{"formula": "c-diindium trioxide", "case": "Mo-on-In substitution, charge +1, spin 1, on the In site with 6 O at a mean 2.19 Å, about C2 symmetry, nucleus: In with 6 O at 2.13 to 2.28 Å, 3.85 Å from the atom with the most spin, mean of 2 alike", "xc": "hybrid DFT (HSE06)", "remark": "rough, as it's sensitive to the k-mesh; the isotropic part lacks core polarization", "principal ¹¹⁵In hyperfine coupling constant of smallest magnitude [MHz]": 20.7, "A(¹¹⁵In) principal value (second largest in magnitude) [MHz]": 20.8, "A(¹¹⁵In) principal value (largest in magnitude) [MHz]": 23.6}